{"compound": "reactant complex of the gas-phase oxidative addition Rh(acac) + CH3OH → RhH(CH3O)(acac)", "system": "triplet; acac: acetylacetonate", "method": "PBE0-D3(BJ)//ωB97X-D3(BJ)", "remark": "not checked against measurements; a ground state's spin is unsure", "enthalpy at 298 K relative to the separated reactants [kJ/mol]": -66.5}
{"compound": "product-side complex on the gas-phase ligand-exchange pathway from NbF5 + SiH(CH3)3 to NbHF4 + SiF(CH3)3", "system": "spin multiplicity 1", "method": "r2SCAN-D4//ωB97X-D3(BJ)", "remark": "not checked against measurements", "enthalpy at 298 K relative to the separated reactants [kJ/mol]": -21.8}